Computed values

When NbReS₄ (space group #2) is calculated with r²SCAN+D3(BJ), the volume is 19 Å³ per atom.

When MoReS₃Te (space group #6) is calculated with HSE06+D3(BJ), the calculated band gap is 0.0 eV.